Crystal & Space group & Case & Functional & Result & expt. \\
\hline
Hg$_{2}$Zn$_{3}$Se$_{3}$Te$_{2}$ & Cm & - & MACE-MPA-0 (machine-learned potential) & Hill-averaged shear modulus G$_{H}$ 17.50 GPa; E$_{Hill}$ 46.33 GPa; isotropic Poisson ratio (VRH) 0.324; longitudinal sound velocity v$_{l}$ (polycrystalline) 3.264 km s⁻¹; transverse wave speed c$_{T}$ in a polycrystalline solid 1.665 km s⁻¹; elastic Debye temperature θ$_{D}$ 181.5 K & - \\
AgZnCdTlS4 & Aem2 & - & PET-OMat-S+D3(BJ) (machine-learned potential) & Hill-averaged shear modulus G$_{H}$ 16.42 GPa; E$_{Hill}$ 45.09 GPa; largest normal-mode wavenumber at the simulation cell's Brillouin-zone center 305.6 cm⁻¹; energy relative to the ordered I$\bar{4}$ structure 3.833 meV atom⁻¹; isotropic Poisson ratio (VRH) 0.373; longitudinal sound velocity v$_{l}$ (polycrystalline) 3.864 km s⁻¹ & - \\
TaPtNi$_{2}$ & P4/mmm & - & EAM (force field) & Hill-averaged shear modulus G$_{H}$ 58.36 GPa; E$_{Hill}$ 159.3 GPa; C11 224.3 GPa; C12 170.9 GPa; C13 183.5 GPa; C33 251.4 GPa & - \\
cubic perovskite BTO & - & - & PET-MAD-S 1.6 (machine-learned potential) & Hill-averaged shear modulus G$_{H}$ 114.5 GPa; E$_{Hill}$ 280.3 GPa; C11 302.1 GPa; C12 103.0 GPa; C44 125.7 GPa; isotropic Poisson ratio (VRH) 0.224 & Young's modulus 120 GPa (cubic, ceramic, above Tc), C11 214 GPa (cubic), C12 140 GPa (cubic), C44 119 GPa (cubic); BaTiO3 (P4mm): Poisson's ratio 0.34 (296 K); BaTiO3 (tetragonal, P4mm): shear modulus 67 GPa (polycrystal, 293 K) \\
Al$_{8}$Pb & I4/mmm & same cell size and shape as Al$_{8}$Ge & PET-MAD-S 1.6 (machine-learned potential) & Hill-averaged shear modulus G$_{H}$ 36.37 GPa; E$_{Hill}$ 99.05 GPa; C11 168.2 GPa; C12 92.56 GPa; C13 98.98 GPa; C33 156.4 GPa & - \\
Mo3Pt5 & P4/mmm & - & PET-OMat-S (machine-learned potential) & Hill-averaged shear modulus G$_{H}$ 104.2 GPa; E$_{Hill}$ 273.3 GPa; C11 415.8 GPa; C12 110.2 GPa; C13 192.6 GPa; C33 358.3 GPa & - \\
strontium pyrovanadate & C2/m & - & PET-OMat-S (machine-learned potential) & Hill-averaged shear modulus G$_{H}$ 24.64 GPa; E$_{Hill}$ 65.13 GPa; isotropic Poisson ratio (VRH) 0.322; longitudinal sound velocity v$_{l}$ (polycrystalline) 5.241 km s⁻¹; transverse wave speed c$_{T}$ in a polycrystalline solid 2.688 km s⁻¹; elastic Debye temperature θ$_{D}$ 347.1 K & - \\
SrPdCoAl$_{5}$ & Imm2 & - & PET-OMat-S (machine-learned potential) & Hill-averaged shear modulus G$_{H}$ 38.76 GPa; E$_{Hill}$ 98.22 GPa; isotropic Poisson ratio (VRH) 0.267; longitudinal sound velocity v$_{l}$ (polycrystalline) 5.293 km s⁻¹; transverse wave speed c$_{T}$ in a polycrystalline solid 2.984 km s⁻¹; elastic Debye temperature θ$_{D}$ 373.7 K & - \\
HgZn$_{4}$S$_{2}$Se$_{3}$ & R3m & - & SevenNet-l3i5 (machine-learned potential) & Hill-averaged shear modulus G$_{H}$ 19.86 GPa; E$_{Hill}$ 53.52 GPa; C11 88.87 GPa; C12 44.69 GPa; C13 39.14 GPa; C33 103.7 GPa & - \\
Nb4WMo3 & I4/mmm & I4/mmm order with 50% unlike pairs & PET-MAD-S 1.6 (machine-learned potential) & Hill-averaged shear modulus G$_{H}$ 59.43 GPa; E$_{Hill}$ 157.5 GPa; largest normal-mode wavenumber at the simulation cell's Brillouin-zone center 222.8 cm⁻¹; energy relative to the ordered P4/mmm structure 6.118 meV atom⁻¹; isotropic Poisson ratio (VRH) 0.325; longitudinal sound velocity v$_{l}$ (polycrystalline) 4.702 km s⁻¹ & - \\
Ni$_{5}$PdAl$_{2}$ & I4/mmm & - & EAM (force field) & Hill-averaged shear modulus G$_{H}$ 33.84 GPa; E$_{Hill}$ 89.81 GPa; C11 138.4 GPa; C12 40.75 GPa; C13 77.09 GPa; C33 113.1 GPa & - \\
KVN$_{2}$ & Fd$\bar{3}$m & - & PET-OMat-S+D3(BJ) (machine-learned potential) & Hill-averaged shear modulus G$_{H}$ 29.78 GPa; E$_{Hill}$ 81.85 GPa; C11 129.5 GPa; C12 97.83 GPa; C44 45.40 GPa; isotropic Poisson ratio (VRH) 0.374 & - \\